DFT results

## In$_3$AuAgAsTe$_4$ (C2, monoclinic)
r2SCAN+rVV10 results
density: 6.35 g/cm³
cohesive energy: 3.10 eV/atom

## Y3Fe2Si4 (Amm2)
r²SCAN results
density: 4.93 g/cm³
energy above competing phases: 73 meV/atom
cohesive energy: 5.13 eV/atom
states at Fermi level: 0.44 per eV per atom

## ZrNiSe$_5$ (P2$_1$/m, monoclinic)
HSE06+D3 results
density: 6.27 g/cm³

## SnZn$_4$O$_5$ (R$\bar{3}$m, rhombohedral)
r2SCAN+rVV10 results
density: 6.47 g/cm³
energy above competing phases: 242 meV/atom
cohesive energy: 3.83 eV/atom
states at Fermi level: 0.31 per eV per atom

## MoZn$_2$YO$_6$ (Pca2$_1$, orthorhombic)
r²SCAN results
density: 5.64 g/cm³
energy above competing phases: 55 meV/atom
cohesive energy: 5.34 eV/atom
states at Fermi level: 0.12 per eV per atom

## SnGeSi$_2$ (Cmcm, orthorhombic)
r²SCAN results
density: 4.55 g/cm³
energy above competing phases: 76 meV/atom
cohesive energy: 4.04 eV/atom
states at Fermi level: 0.15 per eV per atom

## Mo$_4$KO$_6$ (P4/mbm, tetragonal), no spin
r²SCAN results
density: 6.45 g/cm³
cohesive energy: 5.60 eV/atom
states at Fermi level: 0.281 per eV per atom

## CuO (P42/mmc)
r²SCAN results
density: 6.14 g/cm³
energy above competing phases: 9 meV/atom
cohesive energy: 4.11 eV/atom
observed: CuO (C2/c): cohesive energy 3.86 eV per atom (standard enthalpy of atomisation at 298 K); CuO (monoclinic, C2/c): density 6.4 g/cm³ (298 K)

## Al$_2$TeS$_5$ (P$\bar{1}$, triclinic)
r2SCAN+rVV10 results
density: 2.98 g/cm³
energy above competing phases: 71 meV/atom
cohesive energy: 3.89 eV/atom

## PtNi$_2$Fe$_4$ (P4/mmm, tetragonal)
r²SCAN results
density: 10.47 g/cm³
energy above competing phases: 20 meV/atom
cohesive energy: 4.96 eV/atom
states at Fermi level: 0.60 per eV per atom

## Y$_2$SrBa$_3$Sb$_2$O$_{12}$ (R3, rhombohedral)
HSE06 results
density: 6.30 g/cm³
energy above competing phases: 9 meV/atom

## Hf2O3 (P-4m2), no spin
r²SCAN results
density: 12.25 g/cm³
cohesive energy: 7.57 eV/atom
states at Fermi level: 0.121 per eV per atom

## BiSbSe$_4$ (P$\bar{1}$, triclinic)
r2SCAN+rVV10 results
density: 6.48 g/cm³
energy above competing phases: 9 meV/atom
cohesive energy: 2.99 eV/atom

## TiHf$_2$Li$_4$S$_6$ (P2$_1$/m, monoclinic), no spin
r²SCAN results
density: 4.88 g/cm³
cohesive energy: 4.71 eV/atom
states at Fermi level: 0.407 per eV per atom

## Rh$_2$NiSr$_2$ (P$\bar{3}$m1, trigonal)
r²SCAN results
density: 5.15 g/cm³
energy above competing phases: 82 meV/atom
cohesive energy: 3.95 eV/atom
states at Fermi level: 0.90 per eV per atom

## MoCa$_3$O$_5$ (P2$_1$/c, monoclinic)
r²SCAN results
density: 4.05 g/cm³
energy above competing phases: 98 meV/atom
cohesive energy: 5.70 eV/atom

## Ni$_2$FeGe$_3$ (Pnma, orthorhombic)
PBEsol results
density: 8.32 g/cm³
energy above competing phases: 26 meV/atom
states at Fermi level: 0.48 per eV per atom

## CuNiFeKrS4 (P1)
r2SCAN+rVV10 results
density: 4.10 g/cm³
energy above competing phases: 114 meV/atom
cohesive energy: 3.62 eV/atom
states at Fermi level: 0.27 per eV per atom

## Nb$_6$C (P$\bar{3}$m1, trigonal)
r²SCAN results
density: 8.01 g/cm³
energy above competing phases: 273 meV/atom
cohesive energy: 6.58 eV/atom
states at Fermi level: 1.16 per eV per atom

## Ti$_{2}$TcIr (No. 225)
r²SCAN results
density: 10.90 g/cm³
energy above competing phases: -150 meV/atom
cohesive energy: 6.63 eV/atom
states at Fermi level: 0.21 per eV per atom

## Au$_5$CuSe$_3$ (P$\bar{3}$m1, trigonal)
r2SCAN+rVV10 results
density: 10.09 g/cm³
energy above competing phases: 181 meV/atom
cohesive energy: 3.38 eV/atom

## SnCo$_3$Si (Pmc2$_1$, orthorhombic)
r²SCAN results
density: 8.19 g/cm³
energy above competing phases: 60 meV/atom
cohesive energy: 4.55 eV/atom
states at Fermi level: 0.45 per eV per atom

## ZnScInSe4 (C2/c)
r2SCAN+rVV10 results
density: 4.98 g/cm³
energy above competing phases: 14 meV/atom
cohesive energy: 3.94 eV/atom

## Ru$_2$CuOI$_6$ (Cm, monoclinic)
r2SCAN+rVV10 results
density: 5.80 g/cm³
energy above competing phases: 91 meV/atom
cohesive energy: 3.14 eV/atom
states at Fermi level: 0.28 per eV per atom